Simulation summary

crystal  symmetry  system  method  remark  result
ZrNi2Si2  I4/mmm  Cr at the Zr position, 1 in 5  vdW-DF2  -  near-Fermi-level density of states (DOS, window half-width ≈ 0.4 eV) 0.601 states/eV per atom; spin polarization near the Fermi level 0.61 %; M_tot per cell 2.132 Bohr magnetons; highest spin magnetic moment among all atomic sites 2.813 Bohr magnetons
Sc4CuC2Sb  P-6m2  Pb substituting for Sb, 1 in 4  r2SCAN+rVV10  doubtful: the cells may differ in a second way, such as a distortion that only some of them made, so their differences needn't come from the stated change  near-Fermi-level density of states (DOS, window half-width ≈ 0.4 eV) 0.465 states/eV per atom
AgCu3  C2/m  Pd at the Cu position (next to 4 Ag and 8 Cu), 8.33% Pd  vdW-DF  -  near-Fermi-level density of states (DOS, window half-width ≈ 0.4 eV) 0.298 states/eV per atom
Hf5ZrC3N3  P3m1  -  EV93  -  near-Fermi-level density of states (DOS, window half-width ≈ 0.4 eV) 0.217 states/eV per atom
Ni6ZnAl8  R-3  Cd at the Al position (11-fold site), 1 in 16  r2SCAN+rVV10  -  near-Fermi-level density of states (DOS, window half-width ≈ 0.4 eV) 0.329 states/eV per atom
Mg5Pd  P31m  neutral Mg-on-Pd antisite, 72-atom cell  rMS-RPBEl  -  near-Fermi-level density of states (DOS, window half-width ≈ 0.4 eV) 0.361 states/eV per atom
Sc3ZnO  Pm-3m  -  LDA  -  near-Fermi-level density of states (DOS, window half-width ≈ 0.4 eV) 0.520 states/eV per atom
Pd3S  Cmcm  Cd at the Pd position (10-fold site), 1 in 24  HSE03  -  near-Fermi-level density of states (DOS, window half-width ≈ 0.4 eV) 0.358 states/eV per atom
In2MnMoO6  R3  -  r2SCAN  -  near-Fermi-level density of states (DOS, window half-width ≈ 0.4 eV) 0.282 states/eV per atom; spin polarization near the Fermi level 99.70 %; highest spin magnetic moment among all atomic sites 4.389 Bohr magnetons
Fe11Si  C2/m  Os at the Fe position (site 1 of 5), 1 in 33  HSE06  -  near-Fermi-level density of states (DOS, window half-width ≈ 0.4 eV) 0.379 states/eV per atom; spin polarization near the Fermi level -37.89 %; M_tot per cell 90.33 Bohr magnetons; highest spin magnetic moment among all atomic sites 3.095 Bohr magnetons
Al8C3N4  R-3m  Se at the C position (4-fold site), 1 in 12  PBEsol  -  near-Fermi-level density of states (DOS, window half-width ≈ 0.4 eV) 0.058 states/eV per atom
Ba5SrMg4  P4/mmm  Y substituting for Ba (4-fold site), 1 in 20  PBEsol  -  near-Fermi-level density of states (DOS, window half-width ≈ 0.4 eV) 1.093 states/eV per atom
ScFeCo2Sb2  Pmn21  -  TASK  -  near-Fermi-level density of states (DOS, window half-width ≈ 0.4 eV) 0.457 states/eV per atom; spin polarization near the Fermi level 39.78 %; highest spin magnetic moment among all atomic sites 3.270 Bohr magnetons
Sc2Rh3Ga  P-3m1  neutral Rh vacancy (next to 3 Ga and 5 Sc), 36-atom cell  MS0  -  near-Fermi-level density of states (DOS, window half-width ≈ 0.4 eV) 0.311 states/eV per atom
La3Al4Ge2  C2/m  Zn substituting for Ge, 1 in 6  HSE06  -  near-Fermi-level density of states (DOS, window half-width ≈ 0.4 eV) 0.358 states/eV per atom
MoIr2  Pnma  -  r2SCAN  -  near-Fermi-level density of states (DOS, window half-width ≈ 0.4 eV) 0.512 states/eV per atom
Mg2Pt5Au  Pbam  -  r2SCAN+SOC  -  near-Fermi-level density of states (DOS, window half-width ≈ 0.4 eV) 0.721 states/eV per atom
LuZn12  C2/m  -  N12  -  near-Fermi-level density of states (DOS, window half-width ≈ 0.4 eV) 0.225 states/eV per atom
Sc6AsP2Sb3  C2/m  neutral Sb vacancy (site 1 of 2), 36-atom cell  LDA  -  near-Fermi-level density of states (DOS, window half-width ≈ 0.4 eV) 0.364 states/eV per atom
RuAg2Zn5  C2/m  Mg at the Zn position (next to 4 Ru and 8 Zn), 1 in 20  HSE06  doubtful: the average over energy may be far from the value at the Fermi level itself, and can even change the other way  near-Fermi-level density of states (DOS, window half-width ≈ 0.4 eV) 0.291 states/eV per atom
Au12InSb3  Fmm2  -  HSE06  -  near-Fermi-level density of states (DOS, window half-width ≈ 0.4 eV) 0.251 states/eV per atom
C15 TaCo2  Fd-3m  Ti substituting for Co, 25% Ti  PBEsol+SOC  -  near-Fermi-level density of states (DOS, window half-width ≈ 0.4 eV) 1.175 states/eV per atom; M_tot per cell 0.001 Bohr magnetons; highest spin magnetic moment among all atomic sites 0.000 Bohr magnetons
Ba2AgZn3Sb4  P-4m2  Sn at the Sb position (site 1 of 3), 25% Sn  MS-B86bl  -  near-Fermi-level density of states (DOS, window half-width ≈ 0.4 eV) 0.234 states/eV per atom
Ca3Cu2Zn2Sb4  P-3m1  neutral Zn-on-Sb antisite (4-fold site), 44-atom cell  r2SCAN  -  near-Fermi-level density of states (DOS, window half-width ≈ 0.4 eV) 0.165 states/eV per atom